Computed values

BiSbTe3 (Pmc21), -0.8% biaxial strain in the (001) plane
functional: PET-OMAD-S+D3(BJ) (machine-learned potential)
E(ε) − E(0): 0.739 meV/atom
average in-plane stress (tensile positive): -0.494 GPa

AuSbSe2 (C2/m)
functional: MACE-MPA-0 (machine-learned potential)
remark: doubtful: it relaxed to a cell whose proportions differ from the given one's by over 8%
V/N: 25.1 Å³/atom

Ga$_3$Al$_2$P$_5$ (R3m), on the lattice of Ga3Al2As5
functional: DFT-PBE
calculated smallest direct gap: 0.970 eV

magnetite (Fe3O4) (Fd-3m), -2.4% uniaxial strain along [111]
functional: CHGNet 0.3.0 (machine-learned potential)
remark: not the ground state
E(ε) − E(0): 0.476 meV/atom
uniaxial normal stress (compression negative): -3.390 GPa

CaNbO3 (Pm-3m), on the lattice of CaTiO3
functional: DFT-PBEsol
density of states N(E) averaged over approximately E$_F$ ± 0.2 eV: 0.204 states/eV per atom

PtNi$_3$Ge$_2$Si$_2$ (Pm)
functional: DFT-PBEsol
density of states N(E) averaged over approximately E$_F$ ± 0.2 eV: 0.310 states/eV per atom

CuAu-I ordered InGaAs2 (P-4m2), +1% uniaxial strain along [110]
functional: DFT-PBEsol
E(ε) − E(0): 0.418 meV/atom
uniaxial normal stress (compression negative): 0.562 GPa

In$_3$GaN$_4$ (Pm)
functional: DFT-PBEsol
remark: doubtful: the gap is so narrow that the bands may be crossed or inverted
calculated smallest direct gap: 0.030 eV

BiScO$_3$ (R3m)
functional: DFT-PBEsol
heat of formation: -2.38 eV per atom

NbWS$_4$ (P$\bar{6}$m2)
functional: vdW-DF2
density of states N(E) averaged over approximately E$_F$ ± 0.2 eV: 0.525 states/eV per atom

Hg$_2$Si$_2$S$_3$Te$_3$ (C2/m)
functional: rev-vdW-DF2
calculated electronic band gap: 0.00 eV

Li$_6$NBr$_3$ (Fm$\bar{3}$m), at 8 GPa
functional: HSE06@PBE
calculated smallest direct gap: 3.723 eV

Co$_2$TiWO$_8$ (Amm2), on the lattice of Co2ZrWO8
functional: DFT-PBE
net magnetic moment μ: 0.67 μB per atom

Sr$_2$TiMnO$_6$ (P4/mmm)
functional: MACE-MPA-0 (machine-learned potential)
remark: without LO-TO splitting
highest Γ-point phonon frequency: 659 cm^-1

In$_2$NP (R3m)
functional: DFT-PBE
V/N: 21.0 Å³/atom

Cr6RuIrN2 (P4/mmm)
functional: DFT (LDA)
density of states N(E) averaged over approximately E$_F$ ± 0.2 eV: 1.274 states/eV per atom